Computed values

Formula & Space group & Theory & Result \\
\hline
B2 LuIr & - & DFT (r2SCAN) & root mean square Fermi velocity 5.59 10⁵ m/s; intraband plasma frequency for a-axis polarisation 3.91 eV; b-axis plasma frequency 3.91 eV; ω$_p$,c 3.91 eV \\
orthorhombic Ti$_3$Rh$_5$ & Pbam & DFT (r2SCAN) & root mean square Fermi velocity 3.22 10⁵ m/s; intraband plasma frequency for a-axis polarisation 2.90 eV; b-axis plasma frequency 3.33 eV; ω$_p$,c 3.01 eV \\
monoclinic Fe$_2$Co$_2$Al$_7$ & C2/m & DFT (r2SCAN) & root mean square Fermi velocity 5.53 10⁵ m/s; intraband plasma frequency for a-axis polarisation 3.48 eV; b-axis plasma frequency 3.25 eV; ω$_p$,c 3.56 eV \\
tetragonal Ni$_4$Cu$_3$Al & I4/mmm & DFT (r2SCAN) & root mean square Fermi velocity 3.97 10⁵ m/s; intraband plasma frequency for a-axis polarisation 4.39 eV; b-axis plasma frequency 4.39 eV; ω$_p$,c 4.50 eV \\
fluorite-type CuAl$_2$ & Fm$\bar{3}$m & DFT (r2SCAN) & root mean square Fermi velocity 12.24 10⁵ m/s; intraband plasma frequency for a-axis polarisation 8.20 eV; b-axis plasma frequency 8.20 eV; ω$_p$,c 8.20 eV \\
cubic FeCo$_7$ & Fm$\bar{3}$m & DFT (r2SCAN) & root mean square Fermi velocity 5.97 10⁵ m/s; intraband plasma frequency for a-axis polarisation 7.06 eV; b-axis plasma frequency 7.06 eV; ω$_p$,c 7.06 eV \\
hexagonal MnAl$_2$Si & P6$_3$/mmc & DFT (r2SCAN) & root mean square Fermi velocity 4.04 10⁵ m/s; intraband plasma frequency for a-axis polarisation 3.52 eV; b-axis plasma frequency 3.52 eV; ω$_p$,c 1.91 eV \\
rhombohedral MnCo$_5$Ga$_4$ & R$\bar{3}$m & DFT (r2SCAN) & root mean square Fermi velocity 2.92 10⁵ m/s; intraband plasma frequency for a-axis polarisation 4.17 eV; b-axis plasma frequency 4.17 eV; ω$_p$,c 0.98 eV \\
C38-type MnAlGe & - & DFT (r2SCAN) & root mean square Fermi velocity 4.85 10⁵ m/s \\
rhombohedral Cu$_4$Al$_3$ & R$\bar{3}$ & DFT (r2SCAN) & root mean square Fermi velocity 10.89 10⁵ m/s \\
orthorhombic Ti$_5$Rh$_6$Cu & Immm & DFT (r2SCAN) & root mean square Fermi velocity 2.94 10⁵ m/s; intraband plasma frequency for a-axis polarisation 2.11 eV; b-axis plasma frequency 5.05 eV; ω$_p$,c 1.99 eV \\
cubic CoAl$_2$ & Fd$\bar{3}$m & DFT (r2SCAN) & root mean square Fermi velocity 3.58 10⁵ m/s \\
monoclinic Sm$_2$W$_3$Si$_4$ & P2$_1$/c & DFT (r2SCAN) & root mean square Fermi velocity 3.28 10⁵ m/s; intraband plasma frequency for a-axis polarisation 1.71 eV; b-axis plasma frequency 2.37 eV; ω$_p$,c 2.32 eV \\
V2Rh5Si & Pbam & DFT (r2SCAN) & root mean square Fermi velocity 1.48 10⁵ m/s; intraband plasma frequency for a-axis polarisation 1.56 eV; b-axis plasma frequency 1.90 eV; ω$_p$,c 1.85 eV \\
rhombohedral Ho$_2$Rh$_3$Ga & R$\bar{3}$m & DFT (r2SCAN) & root mean square Fermi velocity 4.93 10⁵ m/s; intraband plasma frequency for a-axis polarisation 3.26 eV; b-axis plasma frequency 3.26 eV; ω$_p$,c 4.90 eV \\
LiPr3Rh3 & Cmcm & DFT (r2SCAN) & root mean square Fermi velocity 3.28 10⁵ m/s; intraband plasma frequency for a-axis polarisation 2.91 eV; b-axis plasma frequency 3.30 eV; ω$_p$,c 2.39 eV \\
orthorhombic HfZnAl & Cmmm & DFT (r2SCAN) & root mean square Fermi velocity 5.47 10⁵ m/s; intraband plasma frequency for a-axis polarisation 3.29 eV; b-axis plasma frequency 5.01 eV; ω$_p$,c 3.83 eV \\
Rh5Al2Si & Pbam & DFT (r2SCAN) & root mean square Fermi velocity 3.17 10⁵ m/s; intraband plasma frequency for a-axis polarisation 2.15 eV; b-axis plasma frequency 2.21 eV; ω$_p$,c 3.46 eV \\
Fe3Ni13 & P4/mmm & DFT (r2SCAN) & root mean square Fermi velocity 4.56 10⁵ m/s; intraband plasma frequency for a-axis polarisation 6.11 eV; b-axis plasma frequency 6.11 eV; ω$_p$,c 5.98 eV \\
orthorhombic LaNi$_2$Al$_3$ & Cmcm & DFT (r2SCAN) & root mean square Fermi velocity 4.02 10⁵ m/s; intraband plasma frequency for a-axis polarisation 3.76 eV; b-axis plasma frequency 2.93 eV; ω$_p$,c 2.89 eV \\
orthorhombic NbWSi & Pnma & DFT (r2SCAN) & root mean square Fermi velocity 4.09 10⁵ m/s; intraband plasma frequency for a-axis polarisation 4.73 eV; b-axis plasma frequency 3.51 eV; ω$_p$,c 3.68 eV \\
monoclinic Y$_2$Cu$_3$Si & P2$_1$/m & DFT (r2SCAN) & root mean square Fermi velocity 4.24 10⁵ m/s; intraband plasma frequency for a-axis polarisation 2.40 eV; b-axis plasma frequency 3.97 eV; ω$_p$,c 3.20 eV \\
tetragonal Fe$_3$Co$_4$Ge & P4/mmm & DFT (r2SCAN) & root mean square Fermi velocity 7.60 10⁵ m/s; intraband plasma frequency for a-axis polarisation 5.49 eV; b-axis plasma frequency 5.49 eV; ω$_p$,c 5.45 eV \\
hexagonal UCoAl$_4$ & P$\bar{6}$2m & DFT (r2SCAN) & root mean square Fermi velocity 1.67 10⁵ m/s; intraband plasma frequency for a-axis polarisation 1.41 eV; b-axis plasma frequency 1.41 eV; ω$_p$,c 1.82 eV \\
hexagonal Ca$_2$Rh$_{12}$Sn$_7$ & P$\bar{6}$ & DFT (r2SCAN) & root mean square Fermi velocity 1.90 10⁵ m/s; intraband plasma frequency for a-axis polarisation 1.63 eV; b-axis plasma frequency 1.63 eV; ω$_p$,c 2.04 eV \\
L21 ScCo$_2$Ge & - & DFT (r2SCAN) & root mean square Fermi velocity 5.62 10⁵ m/s; intraband plasma frequency for a-axis polarisation 3.82 eV; b-axis plasma frequency 3.82 eV; ω$_p$,c 3.82 eV \\
HoFeCo & Imma & DFT (r2SCAN) & root mean square Fermi velocity 3.84 10⁵ m/s; intraband plasma frequency for a-axis polarisation 3.87 eV; b-axis plasma frequency 3.40 eV; ω$_p$,c 3.33 eV \\
tetragonal Ta$_2$Rh$_5$Ge & P4/mmm & DFT (r2SCAN) & root mean square Fermi velocity 4.37 10⁵ m/s; intraband plasma frequency for a-axis polarisation 3.82 eV; b-axis plasma frequency 3.82 eV; ω$_p$,c 5.48 eV \\
HoIrSn & P-62m & DFT (r2SCAN) & root mean square Fermi velocity 3.70 10⁵ m/s; intraband plasma frequency for a-axis polarisation 2.89 eV; b-axis plasma frequency 2.89 eV; ω$_p$,c 4.28 eV \\
orthorhombic TiCuSi & Pnma & DFT (r2SCAN) & root mean square Fermi velocity 2.56 10⁵ m/s; intraband plasma frequency for a-axis polarisation 3.21 eV; b-axis plasma frequency 2.29 eV; ω$_p$,c 2.39 eV \\
U2Al3Si & R-3m & DFT (r2SCAN) & root mean square Fermi velocity 3.83 10⁵ m/s; intraband plasma frequency for a-axis polarisation 3.05 eV; b-axis plasma frequency 3.05 eV; ω$_p$,c 3.24 eV \\
tetragonal Cu$_2$PtGa & P4/mmm & DFT (r2SCAN) & root mean square Fermi velocity 7.65 10⁵ m/s; intraband plasma frequency for a-axis polarisation 7.54 eV; b-axis plasma frequency 7.54 eV; ω$_p$,c 5.78 eV \\